Simulation summary

Within RPBE//r2SCAN+rVV10, the reaction N-H* + SiMe3(NEt2) → N-SiMe3* + HNEt2 (first ligand exchange) on β-Si₃N₄ (0001) surface with NH₂ and NH densities of 6.0 and 6.0 nm⁻², respectively (cell cross-section 1.50 nm² parallel to the surface) (remark: r2SCAN+rVV10 missed its lab check on barriers; a higher saddle may lie on the way; the by-product is still bonded) is found to have a reverse reaction barrier relative to the adsorbed product state of -0.07 eV.
Within LC-ωPBE-D3(BJ)/SMD//B3LYP-D4, the aqueous oxidation of the Si-Si bond of SiH-Si across the dimer of a nine-atom cage cut from Si(100) and capped with H (a cluster model of silicon) by peracetic acid (3 further explicit waters, etchant at 1 mol/L, one-step oxidation) (remark: this method missed its lab check) is found to have a Gibbs free energy barrier at 25 °C (largest rise from the reactants or any preceding minimum) of 129.5 kJ/mol and a log10 k (Eyring, per bond, k in s⁻¹, 25 °C, 1 M etchant) of -9.9.
Within RPBE//rev-vdW-DF2, Al(C2H5)Cp adsorbed on Al-terminated Al3Ta(110) (remark: the same calculation in rev-vdW-DF2 missed its lab check) is found to have a formation energy, ΔE_form, using solid Al, CH₄ gas and H₂ gas as references of 8.11 eV.
Within ωB97M-V//ωB97X-D3(BJ), gaseous CH3CCHC(O)CH3 (remark: not checked against measurements) is found to have an adiabatic electron affinity (AEA) of 1.50 eV.
CH₃N(CH)NH₂* → CH₃NCH* + NH₂* on Rh(111) was studied in harmonic transition-state theory on rev-vdW-DF2 (remark: this method missed its lab check on barriers), where its log10 of the forward rate coefficient in s⁻¹ at 200 °C equals 11.3, its log10 of the forward rate coefficient in s⁻¹ at 300 °C equals 11.7, its log10 of the forward rate coefficient in s⁻¹ at 400 °C equals 12.0 and its log10 of the site-normalized backward rate constant in s⁻¹ at unit coverages, 300 °C equals -1.0.
An O atom (bonded to 1 In, 1 Ga and 2 Zn; 3.80 Å from the defect) at interstitial H (charge -1; as a hydroxyl; nearest metals Zn at 2.5 Å, Zn at 2.5 Å, Zn at 2.5 Å, Ga at 3.2 Å and Ga at 3.2 Å) in amorphous oxide with a metal composition of In:Ga:Zn = 1:2:1 was studied in r2SCAN (remark: not checked against measurements; a learned potential made the glass; metals trap two of the electrons, and in HSE06 such forms are almost never as stable as charge +1; includes a lasting rearrangement of the glass; without the cell's charged background, about 0.2 eV higher per unit of positive charge; with the core hole its sign may differ), where its initial-state chemical shift of the O 1s binding energy from its mean in the defect-free film equals -0.24 eV and its initial-state O 1s core-level shift (CLS) from the same atom's binding energy in the pristine structure equals 0.63 eV.
Within transition-state theory on rev-vdW-DF2//r2SCAN+rVV10, the reaction HfCl4 → HfCl4* (between the inhibitors) at a full inhibitor layer of pivalic acid (bound by tBuCOOH → C5H9O2* + ½ H2; 3.8 per nm²), less one molecule per cell, on clean ruthenium (0001) surface (lateral cell area 1.57 nm², under 10 Pa of gas) (remark: not checked against measurements; from a constrained structure, not a true saddle; the inhibitors move aside, over an unknown barrier; the top may be a constrained point on the way into the layer; with estimated vibrations) is found to have a log10 of the first-order rate constant for reaction of the adsorbed species, in s⁻¹, at 250 °C of 5.6.
TiCl4 adsorbed on fluorinated monoclinic HfO2(-111), with 18.3 F per nm² (coverage 0.76 per nm², intact) was studied in r2SCAN+rVV10 (remark: partly dissociated, with a bond stretched by over 18%; the surface is metastable, as it has a lower form; a bond of the surface opens), where its net Bader charge of the adsorbate equals 0.13 e and its E_vac(after adsorption) − E_vac(before adsorption) equals 0.24 eV.
gaseous BCl2(NEt2) (name: dichloro(diethylamino)borane) was studied in ωB97M-V//ωB97X-D3(BJ) (remark: not checked against measurements; the ion is at best metastable), where its VDE (anion) equals 0.54 eV.
An O atom (of a hydroxyl; neighbours In at 2.20 Å (which has 5 O), In at 2.21 Å (5 O), In at 2.62 Å (6 O); H at 0.995 Å; 1.0 Å from the defect) at interstitial H (charge +1; as a hydroxyl; nearest metals In at 2.6 Å, In at 2.7 Å, In at 2.8 Å, In at 2.9 Å and In at 3.1 Å) in In₂O₃ in the amorphous state was studied in r2SCAN ΔSCF (remark: a learned potential made the glass; without the cell's charged background, about 0.2 eV higher per unit of positive charge), where its O 1s chemical shift in binding energy, referenced to the average of all O sites in the defect-free film equals 1.49 eV.
The band of the O-H stretch of OH bonded to two Zr (4 modes per cell) at the reacting site before the step O-H* + MoO2Cl2 → O-MoO2Cl* + HCl on hydroxylated m-ZrO₂(-111) with 4.5 bridging OH/nm² (cell covering 1.3 square nanometres) was studied in rev-vdW-DF2 (remark: such values missed their lab check in r2SCAN+rVV10), where its ω_harm (intensity-weighted mean) equals 3644 cm-1.
Within ωB97M(2) with measured sublimation enthalpies and rev-vdW-DF2's formation energy of the solid, the reaction 3 Rh(C2H4)2Cp(g) + 8 SiH2I2(g) → Rh3Si4(s) + 3 CpH(g) + 4 SiI4(g) + 6 C2H4(g) + 13/2 H2(g) (remark: the same calculation in ωB97M-V missed its lab check) is found to have a heat of reaction at 298 K (ΔH) of -4.15 eV.